DFT results

[transition-state theory on RPBE//r2SCAN+rVV10] (110) face of tungsten with 0.5 monolayer of atomic oxygen in a (2×1) superstructure on threefold-coordinated hollow sites, reaction NH3 → NH2* + H* (dissociative adsorption), cell cross-section 1.13 nm² parallel to the surface (remark: r2SCAN+rVV10 missed its lab check on barriers): log10 of the gas-surface reaction rate in s⁻¹ per free site at a reactant gas pressure of 1 Torr and 200 °C = -4.7, log10 of the gas-surface reaction rate in s⁻¹ per free site at a reactant gas pressure of 1 Torr and 300 °C = -3.5, log10 of the gas-surface reaction rate in s⁻¹ per free site at a reactant gas pressure of 1 Torr and 400 °C = -2.7, log10 k (s⁻¹) for barrier crossing from the adsorbed state, 100 °C = -1.6, log10 k (s⁻¹) for barrier crossing from the adsorbed state, 200 °C = 1.4, log10 k (s⁻¹) for barrier crossing from the adsorbed state, 300 °C = 3.3
[HSE06 on r2SCAN geometries] amorphous InGaO_x (In/Ga = 3/1), O atom (bonded to 3 In; 2.91 Å from the defect) at interstitial H (charge +1; as a hydroxyl; nearest metals In at 2.5 Å, In at 2.7 Å, In at 2.9 Å, In at 3.2 Å and In at 3.3 Å) (remark: such values missed their lab check; a learned potential made the glass): ¹⁷O quadrupolar coupling constant C_Q = 4.95 MHz
[RPBE on r2SCAN geometries] Zn on Ta's site in amorphous TaB2, mean over sites (remark: not checked against measurements; a learned potential made the glass): energy of substitution with Zn and Ta chemical potentials taken from the bulk elements = 2.31 eV
[HSE06 on r2SCAN geometries] amorphous In-Zn oxide (In:Zn = 2:1), O atom (bonded to 4 In; 2.99 Å from the defect) at an O vacancy holding one H (charge +1; as H on metal; the missing O was bonded to 4 In and 1 Zn; nearest metals Zn at 2.1 Å, In at 2.3 Å, In at 2.3 Å, In at 2.5 Å and In at 2.7 Å) (remark: such values missed their lab check; a learned potential made the glass): ¹⁷O quadrupolar coupling constant C_Q = 2.62 MHz
[rev-vdW-DF2] AlH2(N(CH3)2) adsorbed on Al/Cu-terminated η2-CuAl(001) (axes b < c < a) (remark: this method missed its lab check on binding energies): ΔG of adsorption at 200 °C and a pressure of 10 Pa, harmonic adsorbate model = -1.16 eV, ΔG of adsorption at 300 °C and a pressure of 10 Pa, harmonic adsorbate model = -0.87 eV, ΔG of adsorption at 400 °C and a pressure of 10 Pa, harmonic adsorbate model = -0.59 eV
[r2SCAN] amorphous In-Zn oxide (In:Zn = 1:3), O atom (bonded to 1 In and 3 Zn; 3.24 Å from the defect) at an O vacancy holding two H (charge 0; as two H on metals; the missing O was bonded to 4 Zn; nearest metals Zn at 1.7 Å, Zn at 2.0 Å, Zn at 2.5 Å, Zn at 3.1 Å and Zn at 3.4 Å) (remark: such values missed their lab check; a learned potential made the glass; includes a lasting rearrangement of the glass): ¹⁷O quadrupolar coupling constant C_Q = -1.93 MHz, ηQ = 0.48
[HSE06-D3(BJ)//r2SCAN+rVV10] OH-terminated amorphous SiO₂ (4.1 OH nm⁻²), reaction O-H* + O-InCl2* → (O)2InCl* + HCl (later ligand exchange; following O-H* + InCl3 → O-InCl2* + HCl; the grafted In is bonded to one O and one OH of the surface), calculated in a cell of 1.45 square nanometers (remark: one patch of a glass that a learned potential made): calculated electronic gap of the thin slab model with its surface states prior to the reaction step = 6.11 eV, energy of the slab's highest occupied state with respect to vacuum prior to reaction = -8.98 eV, E_LUMO of the slab vs. vacuum (before the step) = -2.87 eV
[HSE06] rutile SnO2 (P42/mnm), Hg on Sn's site, charge +1, spin 1/2, about C2h symmetry, nucleus: Hg with 6 O at 2.04 to 2.21 Å, part of the defect, 2.21 Å from the atom with the most spin (remark: the isotropic part lacks core polarization): Hg-199 hyperfine principal value with the smallest modulus = -949 MHz, ¹⁹⁹Hg hyperfine tensor eigenvalue of intermediate absolute value = -1224 MHz, ¹⁹⁹Hg principal hyperfine constant A3 (largest in magnitude) = -1233 MHz
[HSE06-D3(BJ)//r2SCAN+rVV10] bare AlN(10-10), etch step (*F)(*NH)AlF2 → the surface without it + AlF3(g) (AlF3 leaving; once the site has reacted with 3 HF), 0.93 nm² cell: calculated electronic band gap of the thin slab model at the end of the step, including surface states, with any evolved gas removed = 3.83 eV, top of the slab's occupied states relative to vacuum at the end of the step, with any evolved gas removed = -6.16 eV, vacuum-referenced energy of the slab's lowest unoccupied state after reaction and desorption of any volatile product = -2.33 eV
[PBEsol on r2SCAN+rVV10 geometries] Be-doped rock-salt ZnO (1 Be replacing Zn in 16 formula units), fully optimized at 0 GPa, space group R3m, pseudocubic axes chosen so that a ≤ b ≤ c (remark: not checked against measurements): mean Born dynamical charge of zinc in the a direction = 2.38 e, average Born dynamical charge of Zn along b = 2.38 e, mean cc component of the Born effective charge tensor of Zn = 2.38 e, mean Born dynamical charge of beryllium in the a direction = 2.06 e, average Born dynamical charge of Be along b = 2.06 e, mean cc component of the Born effective charge tensor of Be = 2.06 e
[HISS] an N vacancy with added O near the interface of Si3N4 on the polar faces of Al0.25Ga0.75N, 1.4 Å into the Al0.25Ga0.75N from interface 1, the metal face, (0001), of Al0.25Ga0.75N against Si3N4 (remark: one site in one model; the same calculation in HSE06 missed its lab check): defect transition level (+1/-1) above EV of Al₀.₂₅Ga₀.₇₅N = 4.48 eV
[r2SCAN+rVV10//rev-vdW-DF2] adsorbed HCHO on Ir(111) with preadsorbed Cl at 7.8 atoms/nm², 1.03 nm² of surface per periodic cell (remark: the same calculation in rev-vdW-DF2 missed its lab check on clean surfaces; the layer rearranges into a higher form than its reference, and a lower one may exist; an adsorbed state may be short-lived; the search may have missed a lower arrangement of the layer): adsorbate binding energy (negative = attractive) = -0.55 eV, change in adsorbate binding energy from the clean surface (positive = weakened, negative = strengthened) = 0.79 eV